Computed values

In4P3Sb (Amm2), Te substituting for Sb, 1 in 4 | SCAN+rVV10 (remark: doubtful: it includes the strain energy of another functional's geometry) | ΔE_sub: 0.23 eV